Calculated properties

Crystal; System; Functional; Spontaneous polarisation along c, taken as half the switched charge [μC/cm2]
wurtzite ZnS with Mg on 41.7% of the cation sites; stress-free, one quasi-random Zn28Mg20S48 cell, uniform polarization reversal through the layered hexagonal structure; DFT-r2SCAN; 59.9